Simulation summary

Calculations on ScHfCu2 (space group P4/mmm) with DFT (r2SCAN) yield a cell volume per atom of 16.9 Å³ per atom. With DFT (r2SCAN), we obtain for the (010) WMo surface (space group Cmmm) (11.1 Å thick film) (remark: doubtful: it includes the strain energy of another functional's geometry) a surface formation energy of 3.21 J m-2.